Relaxed structures from a DFT study of the gas-phase protolysis Ru(CH3)Cp(CO)2 + HCOOH → Ru(HCOO)(CH3)(CO)2 + CpH

They can include metastable forms and fragments. Learned potentials proposed many of the starting structures.

A free molecule (4 C, 4 H, 4 O and 1 Ru atoms, singlet), relaxed in ωB97X-D3(BJ):
13
pbc="F F F"
Ru -0.328 0.555 -0.374
C 0.065 -1.289 0.42
H 0.111 -1.15 1.512
H -0.663 -2.076 0.181
H 1.058 -1.581 0.043
C -0.733 -0.256 -1.991
O -0.956 -0.792 -2.976
C -2.1 0.367 0.134
O -3.18 0.222 0.483
O 1.768 1.009 -0.5
C 1.715 1.516 0.659
H 2.626 1.942 1.12
O 0.617 1.533 1.289

The reactants' complex (9 C, 10 H, 4 O and 1 Ru atoms, singlet), relaxed in ωB97X-D3(BJ):
24
pbc="F F F"
Ru -0.408 -0.377 -0.374
C -1.732 -1.6 -1.509
H -1.747 -2.613 -1.078
H -2.748 -1.18 -1.453
H -1.466 -1.691 -2.572
C -1.703 0.565 1.191
H -2.56 1.201 0.971
C -0.347 1.004 1.4
H 0.02 2.028 1.364
C 0.443 -0.136 1.693
H 1.509 -0.119 1.915
C -0.415 -1.293 1.669
H -0.118 -2.32 1.877
C -1.735 -0.845 1.382
H -2.613 -1.481 1.276
C 0.954 -1.341 -1.219
O 1.775 -1.964 -1.72
C -0.575 0.839 -1.785
O -0.716 1.586 -2.642
O 2.706 2.169 1.249
C 3.12 2.188 0.118
H 4.029 2.736 -0.202
O 2.565 1.566 -0.924
H 1.762 1.081 -0.626
